Computed values

Calculations on orthorhombic SrYbAl₃O₇ (Cmm2, orthorhombic) with r²SCAN yield a dNN(Al–O) of 1.72 angstrom, a dNN(Yb–O) of 2.21 angstrom and a dNN(Sr–O) of 2.50 angstrom.
With r2SCAN+U+rVV10, we obtain for trigonal CeMnI₆ (P3̄1m, trigonal) a mean Bader effective charge QB of Ce of 1.83 e, a mean Bader effective charge QB of Mn of 1.18 e and a mean Bader effective charge QB of I of -0.50 e.
Calculations on monoclinic ordered PtSe₀.₅S₁.₅ (C2/m, monoclinic) with r2SCAN+rVV10 yield a slope of Eg versus pressure of -155 meV/GPa, a computed volumetric deformation potential of the energy gap of 4.54 eV, a computed aV (lowest direct gap) of 2.50 eV and a hydrostatic bulk modulus of 29.3 GPa.
With r2SCAN+U, we obtain for rhombohedral AlCr₂VO₆ (R3, rhombohedral) a K/μ of 1.92, a speed of sound (longitudinal) of 9.08 km s⁻¹, a transverse speed of sound of 5.03 km s⁻¹, an average elastic wave velocity vm of 5.61 km s⁻¹, a characteristic Debye temperature Θ of 787 K and a minimum lattice thermal conductivity of 2.4 W m-1 K-1.
Calculations on tetragonal CaLa₅Ag₄ (P4/mmm, tetragonal) with r²SCAN yield a dNN(La–Ag) of 3.27 angstrom and a dNN(Ca–Ca) of 3.81 angstrom.
Calculations on tetragonal CaCrC (P4/nmm, tetragonal) with r2SCAN+rVV10 yield an absorption cross section per unit volume of a small sphere in water from 400 to 700 nm of 23 μm²/μm³ and an absorption cross section per unit volume of a small sphere in water from 700 to 1350 nm of 8.9 μm²/μm³.
With r2SCAN+U, we obtain for triclinic Li₁₂Mo₅O₁₇ (P1̄, triclinic) a distance to the convex hull of 28 meV atom⁻¹ and a theoretical density of 4.42 g/cm3.
With r²SCAN, we obtain for orthorhombic Ca₂FePt₂ (Immm, orthorhombic) a volume per atom of 21 A^3/atom.
Calculations on hexagonal SrAl₂Si₂ (P6₃/mmc, hexagonal) with r²SCAN yield a mean Bader effective charge QB of Sr of 1.38 e, a mean Bader effective charge QB of Al of 1.82 e and a mean Bader effective charge QB of Si of -2.51 e.
With r²SCAN, we obtain for orthorhombic HfZr₂Cu₃Al₃ (Amm2, orthorhombic) a dNN(Cu–Al) of 2.51 angstrom, a dNN(Hf–Cu) of 2.72 angstrom and a dNN(Zr–Cu) of 2.74 angstrom.
Calculations on orthorhombic Y₆GaSi₂ (Immm, orthorhombic) with r²SCAN (remark: metallic, and in good metals electrons carry most of the heat) yield a K/μ of 1.56, a speed of sound (longitudinal) of 4.97 km s⁻¹, a transverse speed of sound of 2.92 km s⁻¹, an average elastic wave velocity vm of 3.24 km s⁻¹, a characteristic Debye temperature Θ of 326 K and a minimum lattice thermal conductivity of 0.69 W m-1 K-1.
With r²SCAN, we obtain for orthorhombic ScMgZn₆ (Amm2, orthorhombic) an average Bader volume of Sc of 11.7 Å³, an average Bader volume of Mg of 6.2 Å³ and an average Bader volume of Zn of 18.3 Å³.